Calculated properties

crystal	case	method	remark	result
aqueous GeH(SiH$_{3}$)$_{2}$-SiH$_{3}$ + OH⁻ reaction (Ge–Si cleavage, SiGe cluster model)	3 additional explicit water molecules, 1 M etchant, direct pathway without adduct formation	LC-ωPBE-D3(BJ)/SMD//B3LYP-D4	this method missed its lab check; ωB97M-V's barriers for Ge and SiGe are far above those from measured etch rates	effective activation Gibbs energy at 25 °C (maximum rise above the lowest preceding minimum, reactants included) 141.2 kJ mol⁻¹; log₁₀(k$_{TST}$/s⁻¹) per bond (25 °C, [etchant] = 1 M) -11.9
(0001) surface of β-Si$_{3}$N$_{4}$ bearing 6.0 NH$_{2}$ and 6.0 NH per square nanometer	band of the umbrella of SiH3 bonded to N (mixed with the antisymmetric deformation of SiH3 bonded to N; one mode per cell) at the reacting site after the step N-H* + SiH3(NiPr2) → N-SiH3* + HNiPr2, 1.5 nm² surface cell	rev-vdW-DF2	such values missed their lab check in r2SCAN+rVV10; the product may have lower forms	harmonic frequency 964 1/cm
low quartz (silica)	B$_{Si}$–Va$_{O}$, charge 0, spin 1/2, about C1 symmetry, nucleus: O with 2 Si at 1.61 to 1.62 Å, 1.62 Å from the atom with the most spin, the lower in isotropic coupling's size of 2 such	HSE06	-	p contribution to the site's PAW-sphere spin magnetisation 0.032 electrons
aqueous ligand substitution [TaO(OH)$_{4}$(H$_{2}$O)]⁻ + H$_{4}$SiO$_{4}$ → [TaO(H$_{3}$SiO$_{4}$)(OH)$_{3}$(H$_{2}$O)]⁻ + H$_{2}$O	ligand, in any protonation state: silicate	LC-ωPBE-D3(BJ)/SMD//B3LYP-D4 with no outer waters	not checked against measurements, and ωB97M-V/SMD's mean absolute error on binding constants is 8.1 log units	log K at 25 °C 4.9
a-In–Ga–Zn–O with cation ratio In:Ga:Zn = 2:1:1	O atom (bonded to 2 In and 1 Ga; 2.78 Å from the defect) at interstitial H (charge -1; as a hydroxyl; nearest metals In at 2.8 Å, In at 2.8 Å, In at 2.9 Å, In at 3.0 Å and In at 3.1 Å)	r2SCAN	such values missed their lab check; a learned potential made the glass; it may ionize in a larger cell; metals trap two of the electrons, and in HSE06 such forms are almost never as stable as charge +1; includes a lasting rearrangement of the glass	C_Q (e²qQ/h) of ¹⁷O 5.48 MHz; electric field gradient asymmetry parameter 0.27
gaseous SeEt2	name: diethylselenium	ωB97M-V//ωB97X-D3(BJ)	-	proportion of Se 4p character in the vertically ionised molecular orbital 92 %; proportion of H 1s character in the vertically ionised molecular orbital 4 %; rms radius of the hole orbital for vertical ionization 1.6 Å
isolated neutral Ca–Hg atom pair	lowest electronic state found, unrestricted calculation	scalar-relativistic CCSD(T)	unlike r2SCAN's	number of unpaired electrons (n$_{α}$ − n$_{β}$) at r = 2.2 Å 0.00; number of unpaired electrons (n$_{α}$ − n$_{β}$) at r = 2.4 Å 0.00
the gas-phase dissociation GaH(PH3) → Ga(PH3) + H	-	ωB97M-V//ωB97X-D3(BJ)	not checked against measurements	bond cleavage energy at 0 K 2.84 eV